Computed values

According to DFT-PBE, CoFe₂Ni(110) surface (#47) (8.2 Å film) has a surface energy per unit area of 2.12 J/m².
At the DFT-r2SCAN level, the (010) surface of MnP-type CrP (Pnma) (9.1 Å film) (remark: doubtful) shows a near-Fermi-level density of states (DOS, window half-width ≈ 0.2 eV) of 0.827 states/eV per atom.
At the GLLB-SC level, a sheet of Hf2TiS6 (C2/m) (2 layers) shows a m_e* of 0.62 m_0.
At the PET-OMAD-S (machine-learned potential) level, a neutral Ge vacancy in Si2CGe (R3m) (28-atom cell, from the pure elements) shows a formation energy E_f of -0.78 eV.